Simulation summary

Formula, Space group, Case, Functional, Remark, Result
Pb3ZrTi2O9, P4mm, +1% biaxial strain in the (001) plane, DFT (PBEsol), -, mh* (harmonic average over directions) 0.511 mₑ; strain energy per atom 1.408 meV/atom; average of the two in-plane principal stresses (tension taken as positive) 1.825 GPa
In1 O4 Sc1 Zn1, "R3m, rhombohedral", cell parameters taken from InGaZnO4, r2SCAN+rVV10, -, mh* (harmonic average over directions) 1.698 mₑ
Bi1 Na2 Nb1 O6, "R-3, rhombohedral", -, mBJ, -, mh* (harmonic average over directions) 4.275 mₑ
KLaZr2O6, I-42m, "+4.5% biaxial strain in the (100) plane, other dimensions held", DFT (PBE), -, mh* (harmonic average over directions) 1.454 mₑ
YScInN3, Pm, -, DFT (PBE), doubtful, mh* (harmonic average over directions) 0.659 mₑ
ordered Si0.75Ge0.25O2, "C2, monoclinic", +1.12% [010]/[001] shear strain, WC, -, mh* (harmonic average over directions) 2.359 mₑ
In2Ga5As7, P1, -, DFT (r2SCAN), -, mh* (harmonic average over directions) 0.086 mₑ
cubic double perovskite Rb2KBiF6, -, -, WC, -, mh* (harmonic average over directions) 1.960 mₑ
Cr1 Mo1 O6, "Amm2, orthorhombic", +3.6% (001) biaxial strain, DFT (PBEsol), -, mh* (harmonic average over directions) 1.571 mₑ; strain energy per atom 19.56 meV/atom; average of the two in-plane principal stresses (tension taken as positive) 6.586 GPa
O9 Pb2 Sn1 Ti3, "P4/mmm, tetragonal", -, DFT (PBE), -, mh* (harmonic average over directions) 0.425 mₑ
ordered In0.8Ga0.2P, "Imm2, orthorhombic", "uniaxially strained by -3.6% along [001], zero transverse strain", DFT (LDA), -, mh* (harmonic average over directions) 0.156 mₑ
ordered AlP0.8As0.2, "I-4, tetragonal", -, DFT (PBEsol), -, mh* (harmonic average over directions) 0.325 mₑ; polycrystalline shear modulus in the Voigt-Reuss-Hill approximation 44.44 GPa; Hill Young's modulus EH 113.3 GPa; elastic stiffness constant C11 133.8 GPa; elastic stiffness constant C12 53.83 GPa
S4 Sn1 Ti1, "P3m1, trigonal", cell parameters taken from SnGeS4, r2SCAN+D3(BJ), doubtful, mh* (harmonic average over directions) 0.280 mₑ
Br2 H4 Mn1 O2, "C2/m, monoclinic", +1% [010] uniaxial strain, DFT (r2SCAN), not the ground state; doubtful, mh* (harmonic average over directions) 1.625 mₑ
N4 Si2 Zr1, "P2_1/m, monoclinic", -, DFT (PBEsol), doubtful, mh* (harmonic average over directions) 1.490 mₑ
Mg2Cd3ZnTe6, C222, -, DFT (PBE), -, mh* (harmonic average over directions) 0.250 mₑ